Calculated properties

- HfZrSeTe3 in Cm, sheet, 1 layer: rVV10 cleavage energy Ecl 0.40 J/m²
- ordered Sn0.5Ge0.5Bi2Se4 in No. 8, two-dimensional structure, 2 layers thick: PET-MAD-S 1.6+D3(BJ) (machine-learned potential) cleavage energy Ecl 0.37 J/m²